Computed values

HSE run on cubic diamond (C), Rh(C), charge 0, spin 1/2, about C3v symmetry, nucleus: C with 4 C at 1.52 to 1.55 Å, 2.26 Å from the atom with the most spin, mean of 3 alike finished: ¹³C Fermi contact term a = 38.2 MHz, anisotropic ¹³C HFC A_aniso (A∥ = A_iso + 2A_aniso) = 3.09 MHz, ∫(ρ↑ − ρ↓) dV over the atom's Voronoi cell = 0.028 electrons, PAW-sphere s spin population of the atom = 0.005 electrons, N_p↑ − N_p↓ in the atom's PAW sphere = 0.014 electrons
BEEF-vdW on rev-vdW-DF2 geometries run on unmodified silver (111), ordered monolayer of the carboxylic acid C12H22O2 (R-COOH → RCOO* + ½ H2, R = undec-10-enyl), 3.97 × 10¹⁴ molecules/cm², 2 per cell (remark: this kind of calculation missed its lab check; such changes were mostly too negative) finished: overlayer-induced change in work function ΔW = 0.37 eV
r²SCAN with a full core hole run on amorphous mixed oxide of indium, gallium and zinc in the atomic proportions 1:3:2, O atom (neighbours Ga at 1.78 Å (which has 4 O), In at 2.04 Å (5 O), In at 2.13 Å (5 O)), sample 8, generated by quenching, no defect introduced, smeared by 1 eV, energy axis anchored to the peak position measured for ZnO (remark: such values missed their lab check; a learned potential made the glass) finished: oxygen K-edge photoabsorption onset (defined by σ reaching 0.25 Mb) = 531.97 eV, E_centroid (O K-edge XAS, 528–548 eV) = 538.81 eV, E_peak (O K-edge XAS, peak 1 of 3) = 533.7 eV, O K-edge XAS peak position (peak 2 of 3) = 535.8 eV, O K-edge XANES peak position (peak 3 of 3) = 538.1 eV
ωB97M-V/C-PCM//B3LYP-D4 run on Ge-Ge bond of the germanium cluster model GeH₂(OH)-GeH₃ undergoing oxidation by H₂O₂ plus HCl in aqueous solution, 3 extra waters included explicitly, relative to the preassociated etchant at 1 M, multistep oxidation path (remark: this method missed its lab check; probably too high, as this functional overestimates saddles with a long O-O bond; ωB97M-V's barriers for Ge and SiGe are far above those from measured etch rates) finished: Gibbs energy of activation at 25 °C taken as the largest increase from the reactants or any preceding minimum on or off the reaction path = 111.0 kJ/mol, lg(k/s⁻¹) per bond from Eyring theory at 25 °C and c(preassociated etchant) = 1 mol/L = -6.7
r²SCAN+rVV10//rev-vdW-DF2 run on H₂(ads) → 2 H(ads) on Al/Rh-terminated RhAl(110), CH₃ precoverage 8.9 nm⁻², periodic surface cell of 1.01 square nanometres (remark: the same calculation in rev-vdW-DF2 missed its lab check on clean surfaces' barriers; getting through the layer probably has a higher barrier) finished: reaction barrier measured from the adsorbed reactant = 0.21 eV, activation energy of the reverse reaction from the separately adsorbed products = 0.68 eV, E_a,app (from the gas-phase reactant) = 0.16 eV
harmonic transition-state theory on optB88-vdW//rev-vdW-DF2 run on surface reaction SiOC(CH₃)(CHC(CH₃)(O))(ads) → acac(ads) + Si(ads) on Pt(111), acac: acetylacetonate (remark: the same calculation in rev-vdW-DF2 missed its lab check on barriers) finished: log10(k_f/s⁻¹) at 200 °C = 4.5, log10(k_f/s⁻¹) at 300 °C = 6.2, log10(k_f/s⁻¹) at 400 °C = 7.3, base-10 logarithm of the per-site reverse rate constant in s⁻¹ at 300 °C and unit coverages = 12.1
r²SCAN run on amorphous InGaZnO4 (cooled at 3 K/ps), O atom (bonded to 2 In, 1 Ga and 1 Zn; 3.78 Å from the defect) at an O vacancy (charge +2; the missing O was bonded to 2 In and 2 Zn; nearest metals Zn at 2.1 Å, In at 2.2 Å, In at 2.3 Å, Zn at 2.5 Å and Ga at 2.7 Å) (remark: such values missed their lab check; a learned potential made the glass; includes a lasting rearrangement of the glass) finished: oxygen-17 quadrupolar coupling C_Q = 2.14 MHz, asymmetry parameter η of the electric field gradient tensor = 0.62
PBE0-D3(BJ)/SMD//B3LYP-D4 run on Si-Si bond cleavage in Si(SiH₃)F₂-SiH₃ (a cluster model of silicon) by OH⁻ in aqueous solution, 6 extra explicit H2O, [etchant] = 1 M, associative pathway (remark: this method missed its lab check; the vibrations don't confirm a saddle) finished: Gibbs free energy barrier at 25 °C (largest rise from the reactants or any preceding minimum) = 37.2 kJ/mol, log10 of the reaction rate per bond in 1/s from the Eyring equation at 25 °C with 1 M etchant = 6.3